DFT results

formula & case & functional & remark & ¹⁷O quadrupolar coupling constant C_Q [MHz] & EFG asymmetry parameter η \\
\hline
amorphous InGaZnO4 of low density (5.53 g/cm³) & O atom (bonded to 2 In, 1 Ga and 1 Zn; 3.91 Å from the defect) at interstitial H (charge +1; as a hydroxyl; nearest metals Zn at 2.3 Å, Zn at 2.4 Å, In at 2.5 Å, Ga at 2.7 Å and Ga at 3.4 Å) & r2SCAN & such values missed their lab check; a learned potential made the glass & 3.42 & 0.73 \\